Computed values

With r2SCAN+rVV10, we obtain for an unsupported (110) nanosheet comprising 2 cationic layers of t-ZrO₂ (P42/nmc) (indexed with a = 3.6 Å, b = 3.6 Å, c = 5.2 Å, coverage of 2 H₂O per 26 Å² on each surface) (remark: not checked against measurements) an energy relative to the bulk monoclinic (P21/c) phase and free H2O at 0 K of -123.4 meV per cation and an energy of the crystal that it was cut from relative to the bulk monoclinic (P21/c) phase of 60.9 meV per cation.
With r2SCAN, we obtain for a vacancy of O next to interstitial H in β-Ga2O3 [C2/m] (on the O site with 3 Ga neighbours at a mean 1.91 Å, net spin 1 μB at charge +2 and 0 μB at charge +1, in a metastable form at charge +1) (remark: one charge is never the lowest (negative U); the pair isn't bound at some charges; the host also self-traps holes; such energies were too low in their lab check) a vertical emission energy if radiative (hole capture at charge +1) of 0.12 eV and a vertical photoionization energy (hole release from charge +2) of 2.43 eV.